Calculated properties

gaseous YHCl2 was studied in PBE0-D3(BJ), where its Y-H bond distance, center to ligand equals 1.965 angstrom, its Y-Cl bond distance, center to ligand equals 2.438 angstrom, its IAO atomic charge at the Y center equals 1.30 e and its q(Y) of the central atom from Bader analysis equals 2.12 e.